formula & symmetry & theory & result \\
\hline
Au8In2Bi & P-1 & DFT-r2SCAN & resistivity times mean free path along worst axis 23.3 ×10⁻¹⁶ Ω m² \\
CoFeB & Pmma & DFT-r2SCAN & net moment 1.33 μB/atom \\